Computed values

* Nb4N3 [I4/mmm], interstitial Cu: RPBE on r2SCAN geometries (remark: not checked against measurements) solution energy of Cu relative to bulk Cu 2.90 eV
* an extra Ga atom in hydrogenated amorphous silicon carbonitride (SiCN:H) with 39% H, charge +1, Fermi level at mid-gap, mean over cells' lowest sites: DD-PBE0 on r2SCAN geometries (remark: not checked against measurements; the glass is a bond-switching model; the glass settled further in some cells) incorporation energy relative to an isolated Ga atom -1.30 eV
* Al3Sc (scandium trialuminide) [Pm-3m, No. 221], Cr replacing Al, chemical potentials bounded by the elemental phases or spontaneous vacancy formation, competing compounds not considered: optB86b-vdW on r2SCAN geometries (remark: not checked against measurements) defect formation energy of dissolved Cr, Al-rich chemical potentials, bulk Cr reference 1.13 eV, defect formation energy of dissolved Cr, Sc-rich chemical potentials, bulk Cr reference 0.49 eV
* an extra Ru atom in amorphous Ir45Ta55, relaxed from the largest voids, mean over sites: PBEsol on r2SCAN geometries (remark: not checked against measurements; a learned potential made the glass) solution energy referenced to bulk Ru -0.08 eV, E_sol at the TS of the minimum-barrier hop (vs. bulk Ru) 1.40 eV
* a-C:H (36 at.% H, C96H54), one CO molecule, site of lowest insertion energy in one supercell, nearest atom of the unperturbed glass 2.3 Å from its center, tightest contact O–H 2.38 Å: PBE0-D3(BJ) on r2SCAN+rVV10 geometries (remark: not checked against measurements; the glass is a bond-switching model; for the intact gas, which may also react with the glass) gas insertion energy E_ins (w.r.t. the free gas, negative for binding) -0.16 eV
* amorphous HfAl2O5, one H2O molecule, at one cell's lowest site, centred 2.27 Å from the nearest atom of the undisturbed glass, closest contact H to O 1.44 Å: rev-vdW-DF2 on r2SCAN+rVV10 geometries (remark: not checked against measurements; a learned potential made the glass; for the intact gas, which may also react with the glass) gas insertion energy E_ins (w.r.t. the free gas, negative for binding) -0.31 eV
* excess Sb atom in non-crystalline Si2N2O, charge -1, Fermi level at the gap centre, ⟨lowest-energy site⟩ averaged over the simulation cells: HSE06 on r2SCAN geometries (remark: not checked against measurements; a learned potential made the glass; the guest binds to a flaw of the glass in some cells; the glass settled further in some cells) incorporation energy relative to an isolated Sb atom 0.70 eV
* NbAl3 (niobium trialuminide) [I4/mmm, No. 139], O bound to the Al vacancy, minimum-energy V_Al site, O neighbors: 4 Al + 1 Nb, incl. E_f(V_Al), μ_O from O2(g), μ_Al from elemental Al: r2SCAN (remark: not checked against measurements) solution energy without ZPE correction 0.26 eV, heat of solution with zero-point correction 0.29 eV
* TaC (tantalum monocarbide) [Fm-3m, No. 225], Co in an interstitial position: optB86b-vdW on r2SCAN geometries (remark: not checked against measurements) solution energy of Co relative to bulk Co 4.51 eV
* RhAl (rhodium aluminide) [Pm-3m, No. 221], F in an interstitial position, F absorbed from F2 gas into its preferred site, coordinated to 2 Al: r2SCAN+rVV10 on rescaled r2SCAN geometries (remark: not checked against measurements) solution energy without ZPE correction 0.84 eV, energy of dissolution (r2SCAN ZPVE included) 0.87 eV
* carbon-doped oxide (SiCOH) with one CH3 per Si (amorphous Si22C22O33H66 model), one He atom, site of lowest insertion energy in one supercell, nearest atom of the unperturbed glass 2.59 Å from its center, tightest contact He–H 2.67 Å: r2SCAN+rVV10 (remark: not checked against measurements; the glass is a bond-switching model) gas insertion energy E_ins (w.r.t. the free gas, negative for binding) -0.03 eV, ZPE correction to the solution energy 0.02 eV
* CuAl2 [I4/mcm], C trapped at a vacancy of Cu, C next to 5 Al, including the vacancy's formation, C taken from diamond, removed Cu referred to the pure element: RPBE on rescaled r2SCAN geometries (remark: not checked against measurements) solution energy without ZPE correction 1.85 eV
* IrO2 (iridium dioxide) [P42/mnm, No. 136], Al replacing Ir: optB86b-vdW on r2SCAN geometries (remark: not checked against measurements) defect formation energy of dissolved Al, chemical potentials fixed by bulk Al and bulk Ir -5.67 eV
* porous organosilicate glass (SiCOH) with two methyl groups to three Si (modelled as Si27C18O45H54), one N2 molecule, at one cell's lowest site, centred 3.17 Å from the nearest atom of the undisturbed glass, closest contact N to H 2.91 Å: PBE0-D3(BJ) on r2SCAN+rVV10 geometries (remark: not checked against measurements; the glass is a bond-switching model) gas insertion energy E_ins (w.r.t. the free gas, negative for binding) -0.25 eV
* an extra Ag atom in amorphous Ta4N, relaxed from the largest voids, mean over sites: PBEsol on r2SCAN geometries (remark: not checked against measurements; a learned potential made the glass) solution energy referenced to bulk Ag 0.85 eV
* IrSi (iridium monosilicide) [Pnma, No. 62], N bound to the Ir vacancy, N coordination: 3 Si + 1 Ir, vacancy E_f included, N ref.: NH3 with H2 evolved, Ir ref.: pure element: RPBE on rescaled r2SCAN geometries (remark: not checked against measurements) solution energy without ZPE correction 3.00 eV, energy of dissolution (r2SCAN ZPVE included) 2.61 eV